{"compound": "tellurium dioxide", "space_group": "Fdd2", "method": "HSE06", "computed energy gap [eV]": 4.48, "measured": "TeO2 (amorphous): optical gap 3.37 eV"}
{"compound": "ordered NbW0.5Mo0.5", "space_group": "P4/mmm", "system": "(110) face, 9.0 Å thick layer", "method": "HSE06", "N(E) within ~0.2 eV of EF [states/eV per atom]": 0.714}
{"compound": "PbPt5Si", "space_group": "P4/mmm", "method": "r2SCAN+SOC", "N(E) within ~0.4 eV of EF [states/eV per atom]": 0.225}
{"compound": "Ga6Ag5Mg", "space_group": "C2/m", "system": "neutral Mg-on-Ga antisite (Mg_Ga) (site 2 of 2), 36-atom simulation cell, with respect to the elemental phases", "method": "r2SCAN", "energy of formation [eV]": -0.40}
{"compound": "Ni3CoCa2As4", "space_group": "C222", "method": "r2SCAN", "N(E) within ~0.4 eV of EF [states/eV per atom]": 0.465, "degree of spin polarisation around EF [%]": -8.44, "highest spin magnetic moment among all atomic sites [μ_B]": 1.506}
{"compound": "WNbS2Se2", "space_group": "C2/m", "method": "r2SCAN+D3(BJ)", "mean layer spacing [Å]": 6.335}
{"compound": "Ruddlesden-Popper strontium orthotitanate", "system": "Sr-site Er (Er_Sr), 1 out of 10", "method": "r2SCAN", "substitution energy [eV]": -0.78}
{"compound": "GdCd3", "space_group": "P63/mmc", "system": "(10-10) surface, 11.4 Å film", "method": "HSE06", "net magnetization [μ_B/atom]": 1.90}
{"compound": "BiLa3O7", "space_group": "Cmcm", "system": "La-site Ba (Ba_La) (7-fold site), 1 out of 12", "method": "HSEsol", "computed largest gap near EF [eV]": 1.705, "computed electronic gap between occupied and empty levels [eV]": 1.705, "total spin magnetic moment of the cell [μ_B]": 1, "highest spin magnetic moment among all atomic sites [μ_B]": 0.848}
{"compound": "Zn2MgSe2S", "space_group": "Cm", "method": "HSE06", "computed energy gap [eV]": 2.97}
{"compound": "AgUBa3S6", "space_group": "R-3c", "method": "PBEsol", "highest spin magnetic moment among all atomic sites [μ_B]": 1.032}
{"compound": "FeNb5", "space_group": "P4/mmm", "system": "Fe-site Ni (Ni_Fe), 1 out of 4", "method": "r2SCAN", "N(E) within ~0.4 eV of EF [states/eV per atom]": 1.053, "degree of spin polarisation around EF [%]": 2.33, "total spin magnetic moment of the cell [μ_B]": 1.519, "highest spin magnetic moment among all atomic sites [μ_B]": 2.180}
{"compound": "CdAl5Fe", "space_group": "Ama2", "method": "r2SCAN", "volume per atom [Å^3/atom]": 15.6}
{"compound": "Pt4Pd7Ni", "space_group": "P-3m1", "system": "Co substituting for Pd (site 3 of 4), 3.57% Co", "method": "r2SCAN", "N(E) within ~0.4 eV of EF [states/eV per atom]": 1.207, "degree of spin polarisation around EF [%]": -23.62, "total spin magnetic moment of the cell [μ_B]": 18.9, "highest spin magnetic moment among all atomic sites [μ_B]": 2.265}
{"compound": "AuScCaTe3", "space_group": "P2_1/m", "system": "(110) face, 10.9 Å thick layer", "method": "PET-MAD-S 1.6 (machine-learned potential)", "surface energy [J m-2]": 0.44}
{"compound": "Ag4Rb2S3", "space_group": "C2/m", "system": "S-site Sb (Sb_S) (site 3 of 3), 1 out of 12", "method": "r2SCAN", "unit-cell edge length a [Å]": 18.16, "unit-cell parameter b [Å]": 4.293, "unit-cell edge length c [Å]": 12.18, "mean distance between the dopant and its 3 nearest neighbours [Å]": 2.699, "per-atom volume change ΔV/V0 [%]": 3.103}
{"compound": "Bi3SbSe2Te4", "space_group": "Pm", "method": "HSE06+D3", "volume per atom [Å^3/atom]": 32.1}
{"compound": "MnVNbSe4", "space_group": "P1", "system": "Se-site Cl (Cl_Se) (next to 1 Mn, 1 Nb and 2 V), 1 out of 16", "method": "PBEsol+DMFT", "max. long-lived d moment (PM state) [μ_B]": 4.068, "highest instantaneous on-site magnetic moment of the d electrons [μ_B]": 4.149}
{"compound": "AlB2-type molybdenum diboride", "system": "Mo-site Pd (Pd_Mo), x_Pd = 6.25%", "method": "rMS-RPBEl", "N(E) within ~0.4 eV of EF [states/eV per atom]": 0.438}
{"compound": "BeMnSe2", "space_group": "P-4m2", "method": "HSE06", "volume per atom [Å^3/atom]": 21.3}
{"compound": "Pd3Co3Fe", "space_group": "Imm2", "system": "(100) face, 5.3 Å thick layer", "method": "LDA", "remark": "doubtful: it includes the strain energy of another functional's geometry", "surface energy [J m-2]": 2.71}
{"compound": "Ru2LaBa3O9", "space_group": "P6_3/mmc", "system": "neutral interstitial Ru (Ru_i), 30-atom simulation cell", "method": "HSE03", "remark": "doubtful: the run may have ended in a false, metastable or unconverged electronic or spin state", "computed largest gap near EF [eV]": 0.361, "computed electronic gap between occupied and empty levels [eV]": 0.000}
{"compound": "NiCu2", "space_group": "P-3m1", "system": "(10-10) surface, 10.8 Å film", "method": "r2SCAN", "N(E) within ~0.2 eV of EF [states/eV per atom]": 0.656}
{"compound": "Bi3TeSe3", "space_group": "P2_1/m", "system": "(010) face, 4.0 Å thick layer", "method": "MACE-MPA-0 (machine-learned potential)", "surface energy [J m-2]": 0.19}
{"compound": "SrLi2GeS4", "space_group": "I-42m", "system": "(100) face, 16.3 Å thick layer", "method": "r2SCAN", "conduction band minimum below the vacuum level [eV]": 4.13}
{"compound": "Lu2TiO5", "space_group": "Cmcm", "system": "(001) surface, 15.4 Å film", "method": "PBEsol", "surface energy [J m-2]": 1.45}
{"compound": "RhCoNi4Al6", "space_group": "Pmm2", "method": "rMS-RPBEl", "N(E) within ~0.4 eV of EF [states/eV per atom]": 0.429, "degree of spin polarisation around EF [%]": -6.18, "highest spin magnetic moment among all atomic sites [μ_B]": 0.946}
{"compound": "Sc4AsSb3", "space_group": "Cmmm", "system": "Se substituting for As, 1 in 4", "method": "SOGGA", "remark": "doubtful: it includes the strain energy of another functional's geometry", "substitution energy [eV]": -0.83}
{"compound": "ScMnRh6", "space_group": "Pmmm", "system": "neutral Sc vacancy, 32-atom cell", "method": "r2SCAN", "N(E) within ~0.4 eV of EF [states/eV per atom]": 1.053, "total spin magnetic moment of the cell [μ_B]": 0.001, "highest spin magnetic moment among all atomic sites [μ_B]": 3.881}
{"compound": "AgPd3", "space_group": "P6_3/mmc", "system": "(0001) face, 4.6 Å thick layer", "method": "vdW-DF-cx", "remark": "doubtful: it includes the strain energy of another functional's geometry", "surface energy [J m-2]": 1.68}
{"compound": "Ir7Rh3", "space_group": "C2/m", "system": "(110) surface, 11.0 Å film", "method": "HSE06", "computed energy gap [eV]": 0.00}
{"compound": "Ru2Cr", "space_group": "Pnma", "method": "r2SCAN+rVV10", "remark": "doubtful: it includes the strain energy of another functional's geometry", "ΔEf [eV per atom]": 0.16}